First-principles data

Formula; Symmetry; Method; Result
La₆Ge₂TeSe₃; #12; r2SCAN+rVV10; density of states at the Fermi energy including spin-orbit interaction 0.35 per eV per atom
Sr₂LaPt₄Ga₃; #115; r2SCAN meta-GGA; density of states at the Fermi energy including spin-orbit interaction 0.63 per eV per atom
La₂Ag₂Au; #38; r2SCAN meta-GGA; density of states at the Fermi energy including spin-orbit interaction 0.68 per eV per atom
Mg₂AuGe; #123; r2SCAN meta-GGA; density of states at the Fermi energy including spin-orbit interaction 0.29 per eV per atom
CrMn₃Pt₁₂; #123; r2SCAN meta-GGA; "density of states at the Fermi energy including spin-orbit interaction 0.83 per eV per atom; cohesive energy per atom with spin-orbit coupling (SOC) 5.13 eV/atom"
Sc₂IrZn; #123; r2SCAN meta-GGA; "density of states at the Fermi energy including spin-orbit interaction 0.39 per eV per atom; cohesive energy per atom with spin-orbit coupling (SOC) 4.74 eV/atom"
Ti₂PtSi₂; #71; r2SCAN meta-GGA; "density of states at the Fermi energy including spin-orbit interaction 0.65 per eV per atom; cohesive energy per atom with spin-orbit coupling (SOC) 5.62 eV/atom"
Y₅Sc₃Sb₈; #166; r2SCAN+rVV10; density of states at the Fermi energy including spin-orbit interaction 0.13 per eV per atom
Ni2PuO6; Pnnm; r2SCAN+U; density of states at the Fermi energy including spin-orbit interaction 0.33 per eV per atom
HfRhCu₄; #216; r2SCAN meta-GGA; "density of states at the Fermi energy including spin-orbit interaction 0.74 per eV per atom; cohesive energy per atom with spin-orbit coupling (SOC) 4.78 eV/atom"
MnPt6Al; P4/mmm; r2SCAN meta-GGA; "density of states at the Fermi energy including spin-orbit interaction 0.79 per eV per atom; cohesive energy per atom with spin-orbit coupling (SOC) 5.30 eV/atom"
Hf4Ni3P8; P-4m2; r2SCAN meta-GGA; "density of states at the Fermi energy including spin-orbit interaction 0.28 per eV per atom; cohesive energy per atom with spin-orbit coupling (SOC) 5.28 eV/atom"